Calculations on the (001) surface of SrOsO3 in C2/m (16.4 Å film) with MS-B86bl yield an EA of 3.8 eV. With MACE-MPA-0 (machine-learned potential), we obtain for the point defect Se_Te in CuAlSTe in Cc (1 in 10) a ΔE_sub of -0.5 eV.